Computed values

| Crystal | Symmetry | Case | Method | Result |
|---|---|---|---|---|
| tetragonal ordered LaPt2Ga0.5Al1.5 | #115 | - | PBEsol | mean density of states in a window of roughly ±0.2 eV centred on EF 0.782 states/eV per atom; stiffness matrix element C11 152.1 GPa; stiffness matrix element C12 90.93 GPa; stiffness matrix element C13 125.2 GPa; stiffness matrix element C33 157.2 GPa; stiffness matrix element C44 43.54 GPa |
| monoclinic NiGe | #12 | +1% biaxial strain in the (001) plane | BEEF-vdW | mean density of states in a window of roughly ±0.2 eV centred on EF 0.399 states/eV per atom |
| monoclinic Ir2MoCr | #10 | - | optB88-vdW | mean density of states in a window of roughly ±0.2 eV centred on EF 0.802 states/eV per atom |
| rhombohedral CrTa3Zr2 | #166 | +2.4% uniaxial strain along [1-100] | HSE06 | mean density of states in a window of roughly ±0.2 eV centred on EF 0.724 states/eV per atom |
| tetragonal Sn2Co | #140 | +0.8% biaxial strain in the (100) plane | WC | mean density of states in a window of roughly ±0.2 eV centred on EF 0.534 states/eV per atom |
| HfTiNi4Si4 | Cmmm | - | PBEsol+SOC | mean density of states in a window of roughly ±0.2 eV centred on EF 0.706 states/eV per atom |
| orthorhombic Ni3Pt2Fe2 | #65 | +1% uniaxial strain along [100] | PBEsol | mean density of states in a window of roughly ±0.2 eV centred on EF 1.135 states/eV per atom; spin polarization near EF -53.81 %; largest atomic spin magnetic moment 2.630 μB; total energy per atom referenced to zero strain 0.715 meV per atom; uniaxial normal stress (compression negative) 2.367 GPa |
| tetragonal NdOBiS2 | #129 | - | rev-vdW-DF2 | mean density of states in a window of roughly ±0.2 eV centred on EF 1.054 states/eV per atom; spin polarization near EF 93.54 %; largest atomic spin magnetic moment 2.821 μB |
| orthorhombic Co2MoB4 | #71 | - | LDA | mean density of states in a window of roughly ±0.2 eV centred on EF 0.256 states/eV per atom |
| cubic CoIrScSi | #216 | - | v2-sregTM | mean density of states in a window of roughly ±0.2 eV centred on EF 0.283 states/eV per atom; average vF 4.847 10⁵ m/s; spin polarization near EF 96.07 %; largest atomic spin magnetic moment 1.111 μB |
| cubic Ga7Ti | #225 | -0.5% biaxial strain in the (001) plane | HSE06 | mean density of states in a window of roughly ±0.2 eV centred on EF 0.481 states/eV per atom; total energy per atom referenced to zero strain 0.225 meV per atom; average in-plane normal stress (+ tensile, − compressive) -0.419 GPa |
| hcp Fe | P63/mmc | - | HSEsol | mean density of states in a window of roughly ±0.2 eV centred on EF 0.787 states/eV per atom; average vF 5.345 10⁵ m/s |